Computed values

rev-vdW-DF2 predicts that CH3CH2C(C)O adsorbed on Ru(10-15) has a q_Bader(ads) of -0.91 e, a change in work function due to adsorption of one adsorbate per 1.35 nm² of -0.26 eV and a wavenumber of the stiffest harmonic adsorbate mode of 3026 cm^-1. r2SCAN-D4//ωB97X-D3(BJ) predicts that gaseous Cr(PF3)2 (name: bis(trifluorophosphine)chromium) (remark: not checked against measurements) has an IP_vert of 6.93 eV, an AIE of 5.77 eV, an E(neutral) − E(anion) with both at the neutral equilibrium geometry of 1.43 eV, an EA_ad of 1.64 eV and a VDE of the anion of 1.82 eV. DFT (r2SCAN) gives an O atom (neighbours Ga at 1.93 Å (which has 5 O), Ga at 1.97 Å (4 O), Ga at 1.99 Å (5 O); 2.79 Å from the defect) at an O vacancy (charge +1; the missing O was bonded to 3 Ga; nearest metals Ga at 1.7 Å, Ga at 1.9 Å, Ga at 2.5 Å, Ga at 3.0 Å and Ga at 3.5 Å) in amorphous Ga₂O₃ (remark: not checked against measurements; a learned potential made the glass; this form is never the stable one in HSE06) a ¹⁷O isotropic hyperfine coupling constant of -47.5 MHz, a smallest-magnitude principal component of the oxygen-17 hyperfine interaction of -36.6 MHz, a ¹⁷O hyperfine coupling Ayy (intermediate-magnitude principal value) of -36.9 MHz and a ¹⁷O HFC tensor principal value of greatest magnitude of -69.0 MHz. RPBE//rev-vdW-DF2 predicts that the reaction cyclo[C(CHCH2)CCHCHCH]* → cyclo[C(CH)CCHCHCH]* + CH2* on Si-terminated IrSi(011) (axes b < a < c) has a reaction barrier measured from the adsorbed reactant of 1.21 eV. PBE0-D3(BJ)//ωB97X-D3(BJ) gives gaseous ZnCl2(NCMe) (name: (acetonitrile)dichlorozinc) (remark: not checked against measurements) an IP_vert of 9.94 eV, an AIE of 9.37 eV, an adiabatic electron affinity for forming the anion as weakly bound fragments of 1.04 eV and a VDE of the anionic complex of weakly interacting fragments of 2.88 eV. r2SCAN+rVV10 gives HfF₄ adsorbed on amorphous SiO₂ with 2.1 OSiMe3 and 2.1 OH per nm² (intact molecule, surface coverage 0.69 nm^-2) (remark: distant slab atoms move, so it may depend on the cell's size; one small patch, and a learned potential made the glass; the surface is metastable, as it has a lower form) a d_min(Hf_ads-O_surf) of 2.32 Å and a largest adsorption-induced change in Hf-F bond length of 0.079 Å. HISS predicts that an O vacancy near where Al₂O₃ meets the (0001) face of 4H-SiC (a-Al₂O₃/4H-SiC(0001) Si-face, interface 1, 4.8 Å into the a-Al₂O₃, site bonded to 4 Al) (remark: one site in one model; a metastable level in HSE06; a lower structure may be missing; the same calculation in HSE06 missed its lab check) has an ε(+2/+1) − E_VBM, 4H-SiC of 2.23 eV. r2SCAN with HSE06 band edges predicts that a La(In) center in bixbyite In₂O₃ (at the 24d position, 6 × O at ⟨d⟩ = 2.19 Å) has a q_max (stable charge states) of 2 e and a lowest stable charge state of 0.00 e. r2SCAN+rVV10 gives a t-ZrO₂ (001) slab in vacuum (P42/nmc, 4 cation layers) (indexed in a 3.6 × 3.6 × 5.2 Å basis, double-sided H₂O adsorption, 2 per side per 26 Å² cell) (remark: not checked against measurements; the film left that phase as it relaxed, and what it became depends on the search; sensitive to the arrangement of H; the k-mesh can miss a band edge) an E_vac − E_VBM averaged over both surfaces of 5.90 eV, a χ (mean of both faces) of 1.29 eV and a calculated Eg (counting any surface states) of 4.6 eV. DFT (PBEsol) predicts that the (01-12) twin boundary in corundum Al2O3 (remark: from thin grains and few k-points, so it can be tenths of an eV off) has a highest filled level measured from the bulk valence band maximum of 0.06 eV and an E_LUL − E_CBM,bulk of -0.22 eV. r2SCAN+rVV10//rev-vdW-DF2 predicts that adsorbed TaBr₄ on Si-terminated TaSi₂(10-12) (remark: the same calculation in rev-vdW-DF2 missed its lab check) has an adsorption energy ΔE_ads (exothermic negative) of -3.08 eV and an E_form (ref. Ta(s), HBr(g), H₂(g)) of -5.73 eV. HSE06 ΔSCF on r2SCAN geometries gives an In atom (with a share of the trapped electrons; neighbours O at 2.09, 2.20, 2.37 and 2.59 Å; nearest metal Ga at 2.75 Å; 2.71 Å from the defect) at interstitial H (charge -1; as a hydroxyl; nearest metals Zn at 2.2 Å, In at 2.6 Å, Ga at 2.6 Å, In at 2.7 Å and In at 2.8 Å) in a-InGaZnO₄ (cooling rate 3 K/ps) (remark: not checked against measurements; a learned potential made the glass; metals trap two of the electrons, and in HSE06 such forms are almost never as stable as charge +1; includes a lasting rearrangement of the glass; without the cell's charged background, about 0.2 eV higher per unit of positive charge) an EB(In 3d) − ⟨EB(In 3d, defect-free film)⟩ of -0.48 eV. ωB97M-V/SMD//B3LYP-D4 gives B–O scission in [BF₂(OH)-OH]⁻(aq) by HF(aq) (microsolvated by 3 additional H2O, c(etchant) = 1 mol/L, dissociative path) (remark: this method missed its lab check) an electronic energy ΔE of the prereaction complex referenced to the free reactants of -39.4 kJ mol⁻¹, an electronic energy of the intermediate relative to the separated reactants (with the bond broken and nothing in its place) of 8.3 kJ/mol and an electronic energy ΔE of the product complex referenced to the free reactants of -66.2 kJ mol⁻¹. DFT (r2SCAN) gives an Oᵢ center in 2H-AlN (charge state 0) (remark: such values missed their lab check, which had only other elements) an initial-state chemical shift of the aluminum 2p binding energy for one atom 1.7 Å from the centre of the defect, referenced to the perfect lattice of 0.01 eV, an initial-state chemical shift of the aluminum 2p binding energy for one atom 1.8 Å from the centre of the defect, referenced to the perfect lattice of 0.17 eV, an initial-state Al 2p BE shift vs. the perfect crystal (avg. of 2 atoms, 2.7 Å from defect center) of -0.15 eV, an initial-state Al 2p BE shift vs. the perfect crystal (avg. of 2 atoms, 2.8 Å from defect center) of -0.01 eV, an initial-state chemical shift of the aluminum 2p binding energy for one atom 3.4 Å from the centre of the defect, referenced to the perfect lattice of 0.07 eV and an initial-state chemical shift of the aluminum 2p binding energy for one atom 3.8 Å from the centre of the defect, referenced to the perfect lattice of 0.15 eV. CCSD(T)//PBE0-D3(BJ) gives the gas-phase reaction Sc(iBu)3 → ScH(iBu)2 + Me2C=CH2 (remark: not checked against measurements; the saddle lies below the separated products) a ΔH‡ (298 K), one step of 69.6 kJ mol⁻¹. HSE06 on r2SCAN+rVV10 geometries gives Ba₃Ti₂O₇ (Ruddlesden-Popper) ((001) film at 0% biaxial strain, space group Fmm2) (remark: not checked against measurements) a calculated Eg of 3.8 eV. r2SCAN-D4/SMD//B3LYP-D4 predicts that HF attack on cluster-modeled low-k organosilicate (Si(CH₃)₂(OH)-OSiH₃) in water with Si-O bond rupture (3 extra explicit H2O, [etchant] = 1 M, associative pathway) (remark: this method missed its lab check; the change with temperature is unreliable) has a log₁₀(k_TST/s⁻¹) per bond (80 °C, [etchant] = 1 M) of 0.5. DFT (r2SCAN) gives the C-O pair, with C interstitial and O substituting off-center for Ir, in Ir (Fm-3m, no. 225) (supercell of 108 sites, d(C–O) = 1.25 Å, 3 host neighbors in common, CN(C–Ir) = 3, CN(O–Ir) = 12) a distance of the oxygen atom from its nominal lattice position of 0.24 Å. transition-state theory on r2SCAN+rVV10 predicts that the reaction Mo(NMe2)4 → C8H23MoN4* + H* (by C-H scission; Mo(NMe2)4 = tetrakis(dimethylamido)molybdenum) on bare Mo(110) surface (1.12 nm² slab cell, gas phase at 10 Pa) (remark: this method missed its lab check on sticking probabilities; other bonds change too; the adsorbed molecule has a nearly broken bond; with estimated vibrations) has a lg(r_net / s⁻¹) per site, competing pathways excluded, T = 150 °C of 4.2, a lg(r_net / s⁻¹) per site, competing pathways excluded, T = 250 °C of 4.1, a lg(r_net / s⁻¹) per site, competing pathways excluded, T = 350 °C of 4.1 and a lg(r_net / s⁻¹) per site, competing pathways excluded, T = 450 °C of 4.1. r2SCAN on HSE06 geometries gives the Oᵢ-As(Si) complex in 4H-SiC (4H polytype, charge 0, spin 1/2, on the quasi-cubic site of Si, about C1 symmetry, nucleus: As with 4 C at 1.89 to 1.92 Å, part of the defect, 3.66 Å from the atom with the most spin) (remark: this charge is never the stable one; probably depends on the cell's size) a ⁷⁵As NQCC of -28.0 MHz and a Voronoi atomic spin population ρ of 0.008 electrons. DFT (r2SCAN) predicts that an Irᵢ center in monoclinic HfO₂ (M_tot = 1 μ_B at q = +4, M_tot = 0 μ_B at q = +3) (remark: an unsure charge correction; such values missed their lab check) has a full width at half maximum of the emission band at 0 K for electron capture at charge +4 of 0.49 eV. RPBE//PBE0-D3(BJ) predicts that the gas-phase reaction Cu(hfac)(cod) → Cu(cod) + hfac (cod: 1,5-cyclooctadiene, hfac: hexafluoroacetylacetonate) (remark: not checked against measurements) has an enthalpy of reaction at 298 K of 429.8 kJ mol⁻¹. ωB97M-V//ωB97X-D3(BJ) predicts that gaseous Ni(CO)2(PF3) (name: dicarbonyl(trifluorophosphine)nickel) has a Ni 3d character of the orbital vacated on vertical ionization of 84 %, a Ni 4s character of the orbital vacated on vertical ionization of 6 % and a root-mean-square (RMS) radius of the orbital from which the electron is removed in vertical ionization of 1.0 Å. DFT (r2SCAN) gives migration of the Mo(Ti)–v(Ti) pair in alpha-Ti (P6₃/mmc, no. 194) (path: the lowest for long-range travel) an activation energy for migration of 0.40 eV. ωB97X-D3(BJ) gives the gas-phase oxidative addition of NH₃ to IrH(CO)₃ to form IrH₂(NH₂)(CO)₃ a ΔS‡(298 K, 1 bar) relative to separated reactants on the singlet surface of -144.5 J/(mol K) and a zero-point vibrational energy contribution to the enthalpy of activation from separated reactants along the singlet path of -2.4 kJ mol⁻¹. r2SCAN+rVV10 on rev-vdW-DF2 geometries predicts that an ordered monolayer of the alcohol C18H38O (R-OH → RO* + H*, R = octadecyl, H* on a surface anion) on bare anatase TiO₂(101) slab (remark: this kind of calculation missed its lab check; at one density or more, protons moved, so the layer isn't quite the equation's product) has a grafting density giving the lowest per-molecule energy (of 2.58, 3.45 and 5.17) of 5.17 molecules/nm². r2SCAN+rVV10 gives a shorted MIM capacitor with a wurtzite Al₀.₆₇Sc₀.₃₃N(0001) dielectric and W(110) electrodes (bcc tungsten constrained to the film's in-plane cell, ordered alloy 8 cationic layers thick with minority cations along zigzag chains, one domain, sharp interfaces) (remark: this method missed its lab check; includes any change in the interface's bonding) an electron barrier change ΔΦn upon polarization switching (away from the electrode minus toward it) of -0.51 eV, an n-type Schottky barrier shift for P away from the electrode relative to P toward it, rescaled to a thick ferroelectric layer of -0.49 eV and an effective screening length λ of -0.021 Å. transition-state theory on HSE06-D3(BJ)//r2SCAN+rVV10 predicts that the etch step Cl2(g) → Cl (on a further Si) + Cl (on the site's own Si and its neighbour Si), with the surface's Si-Si parted (the first reaction of Cl2 near the Si-H end group's bond of (*Si)2(*SiH)SiH) on dimer-reconstructed Si(100)-(2×1) surface with each dimer atom capped by one H (surface area of 1.18 nm² per cell) (remark: r2SCAN+rVV10 missed its lab check on barriers; another bond may react more easily) has a base-10 logarithm of the forward rate per unoccupied site in s⁻¹, from the gas at 1 Torr, 25 °C of -2.5, a base-10 logarithm of the forward rate per unoccupied site in s⁻¹, from the gas at 1 Torr, 250 °C of -0.2, a base-10 logarithm of the forward rate per unoccupied site in s⁻¹, from the gas at 1 Torr, 600 °C of 1.2, a log10 of the first-order rate constant in s⁻¹ for reaction of the adsorbed reactant at 25 °C of 2.9, a log10 of the first-order rate constant in s⁻¹ for reaction of the adsorbed reactant at 250 °C of 7.0 and a log10 of the first-order rate constant in s⁻¹ for reaction of the adsorbed reactant at 600 °C of 9.2. B2GP-PLYP-D3(BJ)//ωB97X-D3(BJ) predicts that the gas-phase dissociation SiMe(OMe) → Si(OMe) + CH3 (remark: not checked against measurements) has a BDE at 0 K of 3.07 eV. r2SCAN-D4/SMD//B3LYP-D4 gives Ti–O bond cleavage in TiF₃-OTi(OH)₃ (a cluster model of TiO₂) by F⁻ in aqueous solution (3 additional explicit waters, etchant concentration 1 mol/L, via initial coordination of the entering group to the metal) (remark: this method missed its lab check; the change with temperature is unreliable; the metal has fewer neighbors than in many solids, so may react far more easily than its film; the metal may hold too few waters; ωB97M-V's barriers on metals are below measured ones; forms with a further bridge, which can be much lower, were left out) a log₁₀(k_TST/s⁻¹) per bond (80 °C, [etchant] = 1 M) of 6.2. PBEsol on r2SCAN+rVV10 geometries gives Sr substituting for Hf paired with an O vacancy at the 180° domain wall on (010) in polar orthorhombic (Pca2₁) HfO₂ (sign change of the tetragonal order parameter at a locally Pbca wall, polar sheets in register, charge 0 defect at (x, y, z) = (0, 0, 0) and (0.25, -0.25, 0.25) of the nonpolar parent cell, 3-fold O site, one such defect every 53 Å² of wall) (remark: not checked against measurements) an energy of attraction between the defect and the domain wall (negative if they repel) of 0.109 eV and an unsigned energy difference of the defect between the two domains of 0.000 eV. DFT (r2SCAN) predicts that hydrogen interstitial (H_i) in a-In-Ga-Zn-O with In:Ga:Zn = 3:1:2 (independent structural model 6 with 168 atoms) (remark: a learned potential made the glass; not checked against measurements) has a mean relative energy of all O-site configurations vs. the lowest-energy structure found, charge +1 of 0.77 eV and a σE over all O sites, q = +1 of 0.38 eV.